Calculated properties

| Compound | Space group | Functional | Result |
|---|---|---|---|
| orthorhombic C₁₀H₄F₂O₂S | Pnma | r2SCAN+rVV10 | NN C–H separation 1.08 angstrom; NN C–F separation 1.35 angstrom; nearest-neighbour C–C distance 1.36 angstrom; NN C–O separation 1.37 angstrom; NN C–S separation 1.71 angstrom |
| trigonal Eu₂Zn₂O₂SeS | P3m1 | DFT-r2SCAN | NN Zn–O separation 1.90 angstrom; NN Eu–O separation 2.38 angstrom; NN Zn–S separation 2.40 angstrom; NN Zn–Se separation 2.47 angstrom |
| rhombohedral Cs₃(B₁₂H₁₂)At | R3̄m | DFT-r2SCAN | NN B–H separation 1.20 angstrom; NN Cs–H separation 3.21 angstrom; NN Cs–At separation 3.72 angstrom |
| orthorhombic CsLuMnS₃ | Cmcm | r2SCAN+rVV10 | NN Mn–S separation 2.34 angstrom; NN Lu–S separation 2.70 angstrom; NN Cs–S separation 3.50 angstrom |
| BaMnBr6 | C2/c | r2SCAN+U+rVV10 | NN Mn–Br separation 2.47 angstrom; NN Ba–Br separation 3.29 angstrom |
| orthorhombic Y₆C₄Te | Cmcm | DFT-r2SCAN | NN Y–C separation 2.33 angstrom; NN Y–Te separation 3.00 angstrom |
| La2CuN2F2 | I4/mmm | DFT-r2SCAN | NN Cu–N separation 2.00 angstrom; NN La–N separation 2.57 angstrom; NN La–F separation 2.59 angstrom |
| monoclinic NiAgZn₄ | C2/m | DFT-r2SCAN | NN Ni–Zn separation 2.46 angstrom; NN Ag–Zn separation 2.67 angstrom |